Simulation summary

| Formula | Space group | Case | Theory | Remark | Result | expt. |
|---|---|---|---|---|---|---|
| K4Cd4As2BiSb | I4mm | - | AM05 | doubtful: the gap is so narrow that the bands may be crossed or inverted | computed minimum direct band gap 0.098 eV | - |
| C4H10Se | P1 | +0.5% biaxial strain in the (010) plane | DD-r2SCANH | - | computed electronic band gap 6.59 eV | - |
| Mo<sub>3</sub>GeSi<sub>5</sub> | I4mm | biaxial ε<sub>∥</sub> = +2%, (110) plane | PET-OMAD-S (machine-learned potential) | - | strain energy per atom 15.50 meV atom⁻¹; mean biaxial stress (tension positive) 8.732 GPa | - |
| V<sub>5</sub>Al | C2/m | at the lattice parameters of Cr<sub>5</sub>Al | rev-vdW-DF2 | - | computed electronic band gap 0.00 eV | - |
| YFe<sub>2</sub>C<sub>2</sub> | I4/mmm | - | RPA@r2SCAN | doubtful: it includes the strain energy of another functional's geometry | ΔE<sub>f</sub> -0.18 eV per atom | - |
| Ni<sub>3</sub>Fe | Pmmn | - | PBEsol+DMFT | - | computed electronic band gap 0.00 eV | - |
| Zr<sub>4</sub>PdPt<sub>3</sub>Ge<sub>4</sub> | Pm | - | SCAN | doubtful: it includes the strain energy of another functional's geometry | ΔE<sub>f</sub> -1.18 eV per atom | - |
| Sb2O3 | C2/m | - | r2SCAN+D3(BJ) | - | ΔE<sub>f</sub> -1.30 eV per atom | Sb4O6 (phase not stated): formation enthalpy = -1441 kJ/mol (298.15 K) |
| RhNiAgAl<sub>3</sub> | Amm2 | - | PBEsol | - | cell volume per atom 13.5 Å^3/atom | - |
| Zr<sub>2</sub>MnCu | Immm | biaxial ε<sub>∥</sub> = -1.5%, (001) plane | r²SCAN | - | cell volume per atom 16.4 Å^3/atom | - |
| Hf<sub>4</sub>SnBN<sub>4</sub> | I4/m | - | SCAN+rVV10 | - | cell volume per atom 12.3 Å^3/atom | - |
| Mg<sub>7</sub>Se<sub>5</sub>Te<sub>2</sub> | R3m | - | r²SCAN | - | CBM effective mass 0.22 m_e | - |
| Pd<sub>6</sub>NiBi | P4/mmm | ε_[001] = +1%, uniaxial | LDA | - | electronic DOS in a window of about ±0.2 eV centered on the Fermi energy 1.450 states/eV per atom; near-E<sub>F</sub> spin polarization -35.64 %; largest local magnetic moment (spin contribution) 0.561 Bohr magnetons; magnetocrystalline anisotropy energy (MAE, easy axis positive) -0.042 meV atom⁻¹; volumetric magnetocrystalline anisotropy K<sub>mc</sub> (positive for easy axis, negative for easy plane) -0.460 MJ/m³; orbital part of the moment on the most strongly magnetic element 0.072 Bohr magnetons | - |
| Co<sub>3</sub>GaAl<sub>2</sub> | I4/mmm | 56% unlike-species pairs, I4/mmm ordering | r²SCAN | - | cell volume per atom 11.3 Å^3/atom | - |
| Ti<sub>2</sub>SiGeO<sub>8</sub> | Pmma | - | N12 | - | computed electronic band gap 1.21 eV | - |
| Pb<sub>5</sub>SSe<sub>3</sub>Te | R3m | - | LDA | - | computed minimum direct band gap 0.461 eV | - |